DFT results

RuWTa₂ (P4/mmm, #123), (110) face, 6.7 Å slab by WC (remark: doubtful) -> electronic density of states near the Fermi level (within about 0.2 eV) 0.883 states/eV per atom
zinc-blende SiGe (F-43m, #216), As-for-Ge substitution (AsGe), 6.25% As doping by GGA-PBE -> computed widest gap in the density of states around E_F 0.460 eV, computed HOMO-LUMO gap 0.000 eV [expt.: Si0.5Ge0.5 (alloy, amorphous): optical gap = 1.43 eV (film, hydrogenated a-Si,Ge:H, about 50 at.% Ge, magnetron sputtered, Tauc plot)]
CuYAs₂ (P4/nmm, #129) by DFT-LDA -> electronic density of states near the Fermi level (within about 0.2 eV) 0.249 states/eV per atom
InGaAsBi (R3m, #160), (11-20) face, 11.0 Å slab by GGA-PBEsol -> electron affinity (EA) 4.08 eV
CoFeVGe (F-43m, #216), Cr-for-vanadium substitution (Cr_V), 1-in-8 replacement by GGA-PBE -> electronic density of states near the Fermi level (within about 0.4 eV) 0.716 states/eV per atom, total magnetic moment per cell 16.84 μB, largest local magnetic moment (spin contribution) 1.991 μB
Ru₂B₃ (P6₃/mmc, #194), (10-10) face, 7.5 Å slab by GGA-PBEsol -> mean nearest-neighbour (NN) spacing 1.992 angstrom, slab thickness between the outermost nuclei 5.656 angstrom, minimum distance between any two atoms 1.752 angstrom
Ru (Fm-3m, #225), (111) face, 19.8 Å slab by revPBE -> vacuum work function 4.79 eV [expt.: Ru (hcp, P63/mmc): work function = 4.68 eV (polycrystal)]
FeLiP (P4/nmm, #129), neutral vacancy on the P sublattice (VP), 24-atom simulation cell, with respect to the elemental phases by r²SCAN (remark: doubtful: it includes the strain energy of another functional's geometry) -> energy of formation 2.46 eV
Zn₄SeS₃ (P-43m, #215), neutral Se on the S site (SeS), 32-atom simulation cell, with respect to the elemental phases by GGA-PBEsol -> energy of formation 0.35 eV
Hf3Zr2N5 (Immm) by PET-OMAD-S (machine-learned potential) (remark: without LO-TO splitting) -> ω_max(Γ) 561 cm-1
CsCl (Pm-3m, #221), Br-for-Cl substitution (BrCl), 1-in-16 replacement by PET-OMat-S (machine-learned potential) -> substitution energy E_sub 0.43 eV
BiSb3Te6 (Pm), sheet, 1 layer by PBE+D3(BJ) -> ionisation energy 5.02 eV
SnP (P-3m1), (11-20) surface, 4.2 Å film by DFT-LDA -> electronic density of states near the Fermi level (within about 0.2 eV) 0.475 states/eV per atom
Ti₂PbBaO₆ (R3m, #160) by GGA-PBE (remark: doubtful: the cell and its end members may not have kept one structure) -> energy of mixing ΔE_mix (reference states: BaTiO₃ and PbTiO₃, both in space group R3m) 1.656 meV per atom
Zn₂CdS₃ (I-4m2, #119), neutral vacancy on the S sublattice (VS) (next to 4 Zn), 30-atom simulation cell, with respect to the elemental phases by r2SCAN+rVV10 (remark: doubtful: it includes the strain energy of another functional's geometry) -> energy of formation 4.37 eV
InSbSe₃ (R3m, #160), sheet, N = 2 layers by DFT-LDA (remark: doubtful) -> electron affinity (EA) 4.53 eV
SnSi₄C₅ (R3m, #160), neutral vacancy on the Si sublattice (VSi) (site 1 of 4), 40 atoms/cell by GGA-PBEsol -> mean outward relaxation of the nearest neighbours around the defect 0.238 angstrom, maximum host-atom displacement 0.369 angstrom
WSeTe (Pnnm, #58), sheet, 1L by GLLB-SC -> harmonic average of the effective mass of holes over crystal directions 0.444 m0
GaAl3Sb4 (R3m) by GGA-PBEsol -> E_form -0.11 eV atom⁻¹
Fe₂CdSr₃O₆ (C2/m, #12) by SevenNet-l3i5 (machine-learned potential) -> volume per atom 14.8 Å³/atom
MoW₃S₂O₆ (Cm, #8) by PET-MAD-S 1.6+D3(BJ) (machine-learned potential) -> bulk modulus K 114 GPa
Al₄CoRh₂Ru (P4mm, #99) by GGA-PBEsol -> volume per atom 12.7 Å³/atom
Cs2SnPbI6 (P4/mmm) by GGA-PBEsol -> volume per atom 47.9 Å³/atom
VTiGe₂Si₂ (C2, #5) by r²SCAN (remark: doubtful: it includes the strain energy of another functional's geometry) -> E_form -0.32 eV atom⁻¹
FeRu (Pm-3m, #221), (110) face, 6.3 Å slab by GGA-PBE -> total magnetic moment per atom 1.58 Bohr magnetons per atom
Na2Li4InSb (R-3m) by GGA-PBEsol -> lattice parameter along the a axis 4.808 angstrom, lattice parameter c 24.21 angstrom
L10 CuNi, (110) face, 3.5 Å slab by DFT-LDA (remark: doubtful) -> electronic density of states near the Fermi level (within about 0.2 eV) 1.834 states/eV per atom
Au (Fm-3m) by WC+SOC -> electronic density of states near the Fermi level (within about 0.2 eV) 0.302 states/eV per atom, average v_F 12.79 10⁵ m/s
Sn₂SSe₃ (Pc, #7), Sb-for-Sn substitution (SbSn) (next to 2 S and 4 Se), 12.5% Sb doping by rev-vdW-DF2 -> computed HOMO-LUMO gap 0.000 eV
GaIn₂AsSb₂ (Imm2, #44) by r²SCAN (remark: doubtful: it includes the strain energy of another functional's geometry) -> E_form -0.25 eV atom⁻¹
CrNbHfN₃ (P3m1, #156), (11-20) face, 7.9 Å slab by GGA-PBE (remark: doubtful) -> electronic density of states near the Fermi level (within about 0.2 eV) 0.594 states/eV per atom
Ge₂PBr (Pmn2₁, #31), sheet, 1L by rev-vdW-DF2 -> harmonic average of the effective mass of holes over crystal directions 0.529 m0